Q: What does HSE06 give for the AuNb2Ta3(101) surface (P4/mmm, tetragonal) (12.6 Å thin film) (remark: doubtful: it includes the strain energy of another functional's geometry)?
A: The E_surf is 2.49 J/m².

Q: What does r²SCAN give for CaSrGe (P31m, trigonal)?
A: The length of lattice vector a is 8.093 angstrom and the cell parameter along the c axis is 4.859 angstrom.

Q: What does SevenNet-l3i5 (machine-learned potential) give for the Ti3GeC(110) surface (Cmcm, orthorhombic) (9.1 Å thin film)?
A: The E_surf is 1.98 J/m².

Task: estimate the PBEsol result for IrO3 (R-3c).
Answer: density of states within about 0.2 eV of the Fermi energy 0.475 states/eV per atom

Q: What does MACE-MPA-0 (machine-learned potential) give for RhLiS2 (P-3m1, trigonal)?
A: The formation enthalpy is -0.80 eV per atom.

Q: What does HSE06 give for the double perovskite WMgCa2O6(010) surface (11.1 Å thin film)?
A: The electron affinity (EA) is 2.75 eV.

Task: estimate the PBEsol result for Cd4Na4As3P (P-43m, cubic).
Answer: shear sound speed (polycrystalline) 2.328 km s⁻¹ and Debye temperature Θ_D from the average sound velocity 272.9 K

Task: estimate the r²SCAN result for an Ag_Ni center (site 3 of 4) in CuNi2Co4 (P3m1, trigonal) (25% Ag doping).
Answer: density of states within about 0.4 eV of the Fermi energy 0.797 states/eV per atom, spin polarisation in the vicinity of the Fermi level -66.00 %, total magnetic moment per cell 16.05 Bohr magnetons and largest local magnetic moment (spin contribution) 1.944 Bohr magnetons

Q: What does r²SCAN give for a neutral Al interstitial in LiHg2AlSe4 (I-4) (40-atom cell)?
A: The computed largest E_g near the Fermi energy is 0.807 eV and the computed gap between the highest occupied and lowest unoccupied levels is 0.000 eV.

Q: What does r²SCAN give for Zn3Au9La (P-1, triclinic)?
A: The length of lattice vector a is 5.357 angstrom, the b lattice parameter is 6.914 angstrom and the cell parameter along the c axis is 7.238 angstrom.

Task: estimate the N12-SX result for BaB2SiSe6 (P1).
Answer: computed largest E_g near the Fermi energy 3.199 eV and computed gap between the highest occupied and lowest unoccupied levels 3.199 eV

Q: What does PBEsol give for a neutral V_Ta center in TaLaN2O (Pmc21, orthorhombic) (40-atom supercell)?
A: The largest local magnetic moment (spin contribution) is 0.695 Bohr magnetons.

Task: estimate the HSE06 result for the Zn5Pd(10-10) surface (P-62m, hexagonal) (16.3 Å thin film).
Answer: computed E_g 0.00 eV

Q: What does PBEsol give for Al3Ag (P4/nmm, tetragonal)?
A: The mean atomic volume is 16.3 A^3/atom.

Task: estimate the PBEsol result for a F_O center (2-fold site) in NbLiO3 (Pm, monoclinic) (site fraction 1/18) (remark: doubtful).
Answer: total magnetic moment per cell 0.336 Bohr magnetons and largest local magnetic moment (spin contribution) 0.054 Bohr magnetons

Task: estimate the r²SCAN result for Hg2Cd3Se2Te3 (Cm, monoclinic).
Answer: formation enthalpy -0.45 eV per atom

Task: estimate the HSE06 result for Al substituting for Ni (site 1 of 6) in Mn4FeNi15 (P4/mmm) (6.67% Al).
Answer: density of states within about 0.4 eV of the Fermi energy 0.280 states/eV per atom, spin polarisation in the vicinity of the Fermi level -23.86 %, total magnetic moment per cell 28.57 Bohr magnetons and largest local magnetic moment (spin contribution) 4.025 Bohr magnetons

Q: What does PBEsol give for P substituting for Cu in Sr2CuO3 (Immm) (1 in 5)?
A: The length of lattice vector a is 3.530 angstrom, the b lattice parameter is 3.924 angstrom, the cell parameter along the c axis is 12.47 angstrom, the doped-site bond distance d_avg, averaged over the 4 nearest neighbours is 1.794 angstrom and the relative change in volume per atom is 1.538 %.

Task: estimate the PBEsol result for a Fe_Al center in AlTa2C MAX phase (P63/mmc, hexagonal) (site fraction 1/8).
Answer: ΔE_sub 1.50 eV

Q: What does r²SCAN give for a Li_Cu center (site 3 of 3) in SnCu4Y2Ge3 (C222, orthorhombic) (site fraction 1/12)?
A: The density of states within about 0.4 eV of the Fermi energy is 0.308 states/eV per atom.

Task: estimate the LDA result for Au3InSb2 (I4/mmm).
Answer: density of states within about 0.2 eV of the Fermi energy 0.417 states/eV per atom

Q: What does r2SCAN+rVV10 give for ScTeSe4 (C2/m, monoclinic)?
A: The density of states within about 0.2 eV of the Fermi energy is 0.475 states/eV per atom.

Task: estimate the HSE06 result for BiInPt5 (P4/mmm, tetragonal).
Answer: density of states within about 0.4 eV of the Fermi energy 0.254 states/eV per atom

Q: What does HSE06 give for a neutral Ti_Co center in Al3Co2Ti (P4/mmm, tetragonal) (24-atom supercell)?
A: The density of states within about 0.4 eV of the Fermi energy is 0.392 states/eV per atom.

Q: What does r²SCAN give for a neutral He_i center in Si5C (P2/m, monoclinic) (C-rich case, periodic cell with 24 atoms)?
A: The E_f is 1.32 eV.

Task: estimate the MS0 result for a C_N center (next to 1 Cr, 1 Ti and 4 W) in Cr2WTiN2 (P4mm, tetragonal) (site fraction 1/8).
Answer: density of states within about 0.4 eV of the Fermi energy 0.392 states/eV per atom

Q: What does MEAM (force field) give for Ni5FeMn4 (P2/m, monoclinic)?
A: The mean atomic volume is 11.7 A^3/atom.

Q: What does r²SCAN give for a Cr_Ge center in Hf3Ge2 (P4/mbm, tetragonal) (site fraction 1/12)?
A: The density of states within about 0.4 eV of the Fermi energy is 0.614 states/eV per atom.

Q: What does BEEF-vdW give for a neutral V_Ge center in GaZr4GeC2 (P-6m2, hexagonal) (32-atom supercell, elemental reference states) (remark: doubtful: it includes the strain energy of another functional's geometry)?
A: The E_f is 2.38 eV.

Task: estimate the r²SCAN result for the Ag2YLa(110) surface (P4/mmm, tetragonal) (10.3 Å thin film).
Answer: work function Φ 3.02 eV

Q: What does PBEsol give for Co2Pt2Ni3 (C2/m) (remark: without LO-TO splitting)?
A: The ω_max(Γ) is 258 cm-1.

Q: What does HSE06 give for a (100) surface slab of Zn2BeTe3 (around 8 Å thick, {110} surface in the parent cubic setting)?
A: The computed E_g is 2.75 eV.